Simulation summary

## IrTeBr (space group P3m1, no. 156)
r2SCAN+rVV10 results
mass density: 8.64 g/cm^3
energy relative to the most stable decomposition products: 40 meV atom⁻¹
cohesive energy: 4.16 eV/atom

## Be2IrRh (space group I4/mmm, no. 139)
r2SCAN meta-GGA results
calculated electronic band gap: 0.0 eV